crystal, symmetry, system, functional, remark, result
platinum dialuminide, "Fm-3m, no. 225", Ir atom occupying an Al lattice site, r2SCAN meta-GGA, -, Ir Bader charge -0.66 e; magnetic moment on the Ir atom 0 μB; Ω_rel -0.8 Å^3; shortest iridium-platinum distance 2.60 Å; shortest iridium-aluminum distance 2.90 Å
niobium(III) nitride, "P-6m2, no. 187", Ir_i diffusion, r2SCAN meta-GGA, -, iridium Bader net charge in the minimum-energy state -0.58 e; magnetic moment of Ir in the lowest-energy state 0 μB; relaxation volume Ω_rel of the lowest-energy state 25.6 Å^3; d_min(Ir-N) in the lowest-energy configuration 1.92 Å; d_min(Ir-Nb) in the lowest-energy configuration 2.33 Å
TaN, P-62m, interstitial Ir, r2SCAN meta-GGA, -, Ir Bader charge -1.52 e; magnetic moment on the Ir atom 0 μB; Ω_rel 23.1 Å^3; shortest iridium-tantalum distance 2.25 Å; shortest iridium-nitrogen distance 2.29 Å
vanadium(III) nitride, "P-6m2, no. 187", "vacancy-mediated migration of Ir, N-site substitutional–vacancy pair, vacancy also on the N site", r2SCAN meta-GGA, -, iridium Bader net charge in the minimum-energy state -0.75 e; magnetic moment of Ir in the lowest-energy state 0 μB; relaxation volume Ω_rel of the lowest-energy state 12.9 Å^3; d_min(Ir-V) in the lowest-energy configuration 2.25 Å; d_min(Ir-N) in the lowest-energy configuration 2.29 Å
rhenium, "P63/mmc, no. 194", "vacancy-mediated migration of Ir, Re-site substitutional–vacancy pair, vacancy also on the Re site", r2SCAN meta-GGA, -, iridium Bader net charge in the minimum-energy state -0.81 e; magnetic moment of Ir in the lowest-energy state 0 μB; relaxation volume Ω_rel of the lowest-energy state -5.6 Å^3; d_min(Ir-Re) in the lowest-energy configuration 2.71 Å
clean Ir(111), -, "surface Ir atom (bonded to 9 Ir, and to Cl and W of the adsorbate; 0.1 Å above the adsorbate-free surface's top heavy atom) beside the adsorbed product of the step WCl5 → WCl4* + Cl*, coverage = 0.98/nm2", r²SCAN on r²SCAN+rVV10 geometries, the product may have lower forms, "ground-state Bader charge of Ir -0.05 e; net Bader charge of the core-ionized iridium atom, core-hole charge included -0.19 e"
W, Pm-3n, "Ir on W's site, the lowest of the inequivalent sites", r2SCAN meta-GGA, -, Ir Bader charge -1.58 e; magnetic moment on the Ir atom 0 μB; Ω_rel -2.6 Å^3; shortest iridium-tungsten distance 2.82 Å
isolated Ir atom dissolved in compacted a-SiO2, -, "charge state +2, averaged over the lowest-energy site in each cell", r2SCAN meta-GGA, the glass is a bond-switching model, q_Bader(Ir) 1.10 e; spin moment of the whole cell (N↑ − N↓) 1 μB
"a-SiOC with 9% C and no H, with a single Ir interstitial", -, "charge q = +1, average of all cells", r2SCAN meta-GGA, the glass is a bond-switching model, Bader charge of Ir at the start of migration -0.33 e; net spin moment at the initial site of the migration path 0.0 μB; d_NN(Ir) in the initial state of migration 2.06 Å; elastic strain energy of the glass network at the start of migration 5.52 eV
iridium interstitial in amorphous Y2Si2O7, -, "charge state +1, averaged over the lowest-energy site in each cell", r2SCAN meta-GGA, a learned potential made the glass, q_Bader(Ir) 0.45 e; spin moment of the whole cell (N↑ − N↓) 0.0 μB